With DFT-PBE, we obtain for ordered NiGe0.125Si0.875 in Cm a mean density of states in a window of roughly ±0.4 eV centred on E_F of 0.277 states/eV per atom.

Calculations on TaWSe2Te2 in P3m1 with DFT-PBE yield a mean density of states in a window of roughly ±0.4 eV centred on E_F of 0.417 states/eV per atom.

With DFT-PBE, we obtain for ordered PtGe0.25Si0.75 in Cmc21 (-1% biaxial strain in the (001) plane) a mean density of states in a window of roughly ±0.4 eV centred on E_F of 0.257 states/eV per atom, an elastic strain energy of 2.502 meV atom⁻¹ and an average in-plane stress (tensile positive) of -2.494 GPa.

With DFT-PBE, we obtain for MoReO6 in P6/mmm (+3% biaxial strain in the (10-10) plane, other dimensions held) (remark: doubtful) a mean density of states in a window of roughly ±0.4 eV centred on E_F of 0.241 states/eV per atom.